Calculations on the interface of β-Al₁.₂₅Ga₀.₇₅O₃ with β-Ga₂O₃ (substrate: β-Al₁.₅In₀.₂₅Ga₀.₂₅O₃(001)) with a dielectric-dependent hybrid + SOC yield an electron barrier from the first layer into the second of -1.164 eV, a calculated first layer's gap of 6.568 eV and a calculated second layer's gap of 5.209 eV.
Calculations on the YN(100)/Bi₂Se₃(0001) interface with r²SCAN+rVV10 with HSE06 band edges yield a valence offset (film less substrate) of 0.63 eV.
Calculations on the a-ZrO₂/Y₃Zn interface with r²SCAN with HSE06 band edges (remark: a learned potential made the glass; doubtful) yield a hole barrier of 4.286 eV.
With r²SCAN+rVV10, we obtain for I4/mmm Pt2Si(101) on P42/mnm TaO2(110) a work of separation of 1.55 J/m², a shortest distance across of 2.17 Å and a contact potential of 1.18 eV.
Calculations on the interface of β-Al₁.₂₅In₀.₂₅Ga₀.₅O₃ with β-Al₀.₅In₀.₂₅Ga₁.₂₅O₃ (substrate: β-Al₁.₂₅In₀.₂₅Ga₀.₅O₃(010)) with a dielectric-dependent hybrid + SOC yield an electron barrier from the first layer into the second of -0.539 eV, a calculated first layer's gap of 6.031 eV and a calculated second layer's gap of 5.220 eV.
Calculations on the NiAl/ZnO(000-1) metal-semiconductor junction with r²SCAN yield an interface energy of -1.60 J/m².
Calculations on the PdSi/diamond(111) metal-semiconductor junction with r²SCAN with HSE06 band edges (remark: this method failed its lab check) yield an electron barrier of 4.50 eV and a hole barrier of 0.79 eV.
With r²SCAN+rVV10 with HSE06 band edges, we obtain for IrTe₂/1L-phosphorene (remark: this method failed a lab check: a barrier's change between two contacts, against spectra) an electron barrier of 1.069 eV and a hole barrier of 0.448 eV.